1. orthorhombic ordered CsCuSe0.5S0.5 in Amm2: r²SCAN + spin-orbit coupling bandgap (r2SCAN, SOC included) 1.73 eV
2. SrAgScF6 in P-31c: r2SCAN calculated minimum vertical gap between the valence and conduction bands 3.71 eV
3. trigonal SbTeBr in P3m1: r²SCAN + spin-orbit coupling SOC-induced valence-band spin splitting 100 meV, linear spin-splitting coefficient for holes 1.3 eV Å, conduction band spin-splitting energy 17 meV, linear spin-splitting coefficient of the conduction band 0.73 eV Å
4. cubic aluminum plutonium oxide AlPuO3 in Pm-3m: r2SCAN mean atomic volume 10.5 Å³ per atom
5. Fr3Hg2Cl2F5 in I4/mmm: r²SCAN+rVV10 formation energy relative to the convex hull 10 meV/atom, calculated density 7.14 g/cm^3, formation energy with SOC -2.121 eV per atom
6. hexagonal Mg10Zn3Ga3 intermetallic in P-62m: r2SCAN Drude plasma frequency 4.72 eV, RMS Fermi velocity 6.92 ×10⁵ m/s, bulk resistivity × electron mean free path 16.2 ×10⁻¹⁶ Ω m², lowest Drude plasma frequency 4.59 eV, largest intraband plasma frequency 4.98 eV, resistivity–mean free path product along the best axis 14.2 ×10⁻¹⁶ Ω m²
7. orthorhombic lutetium manganese germanide LuMnGe2 in Cmmm: r2SCAN mean Lu Bader volume 14.8 Å3, mean Mn Bader volume 12.9 Å3, mean Ge Bader volume 21.9 Å3
8. Rb2CaSnBr6 in P21/c: r²SCAN+rVV10 dNN(Ca–Br) 2.86 Å, dNN(Sn–Br) 2.94 Å, dNN(Rb–Br) 3.40 Å
9. tetragonal Ba2TiO3F in P4/nmm: r²SCAN+U E(VB) − E(VB−1) in the spin channel of the valence-band maximum 0.00 eV
10. tetragonal Y3PtAu2 intermetallic in P4/mmm: r2SCAN reflectance at 450 nm 30 %, reflectance at 550 nm 34 %, reflectance at 633 nm 56 %, reflectance at 650 nm 61 %
11. monoclinic europium nickel fluoride EuNiF5 in C2/c, 151Eu Mössbauer spectrum: r2SCAN isomer shift at Eu nuclei (EuF3 standard) 0.4 mm/s
12. tetragonal IrPd4In5 intermetallic in P4/mmm: r2SCAN calculated band gap in the presence of spin-orbit coupling 0.00 eV
13. tetragonal rubidium sodium osmium oxide RbNaOsO4 in I-4: r²SCAN + spin-orbit coupling SOC-induced valence-band spin splitting 36 meV, conduction band spin-splitting energy 36 meV, linear spin-splitting coefficient of the conduction band 0.20 eV Å
14. rhombohedral LaAl4Cm3O12 in R32: r²SCAN shifted to the HSE06 gap refractive index at 589 nm (E ⊥ c) 2.05, n (E ∥ c, λ = 589 nm) 2.02
15. orthorhombic scandium nickel germanide ScNi2Ge in Cmcm: r2SCAN Drude plasma frequency 3.61 eV, RMS Fermi velocity 4.01 ×10⁵ m/s, bulk resistivity × electron mean free path 16.7 ×10⁻¹⁶ Ω m², lowest Drude plasma frequency 2.40 eV, largest intraband plasma frequency 4.99 eV, resistivity–mean free path product along the best axis 9.64 ×10⁻¹⁶ Ω m²
16. triclinic Rb3H3As2O8 in P1: r2SCAN formation enthalpy -1.58 eV per atom
17. triclinic FeSi4P4 in P1: GW (G0W0@r²SCAN) quasiparticle residue at the top of the valence band 0.69, QP weight at the CBM 0.75
18. monoclinic barium palladium oxide Ba3Pd20O40 in Cm: r2SCAN Ba 5d partial density of states at the Fermi level per eV per Ba atom 0.063, Pd 4d partial density of states at the Fermi level per eV per Pd atom 0.43, O 2p partial density of states at the Fermi level per eV per O atom 0.19
19. Yb2Cu(BO3)2 in C2/m: HSE06 calculated minimum vertical gap between the valence and conduction bands 0.31 eV
20. Rb2HfMoN4 in I-4: r2SCAN effective hole mass parallel to the ab plane 0.89 m_0, hole mass parallel to the c-axis 1.5 m_0
21. Li2Pb2NpO6 in P-3: r²SCAN+rVV10 ab-plane effective electron mass 2.5 m_0, electron m* (∥ c) 0.97 m_0
22. orthorhombic Sr2Cu2Sn intermetallic in Immm: r2SCAN occupation n_3d per Cu atom 9.8, band center ε_3d − EF of occupied Cu states -2.97 eV, occupation n_5s per Sn atom 1.7, band center ε_5s − EF of occupied Sn states -7.39 eV, occupation n_5p per Sn atom 4.1, band center ε_5p − EF of occupied Sn states -2.09 eV
23. rhombohedral Fe3V2W(PO4)6 in R3: r²SCAN+U bulk modulus K 142 GPa
24. tetragonal CaMgZnGa2 intermetallic in I-4m2: r2SCAN first-neighbor distance r(Ga–Ga) 2.46 Å, dNN(Mg–Ga) 2.67 Å, dNN(Zn–Ga) 2.67 Å, dNN(Ca–Ga) 3.24 Å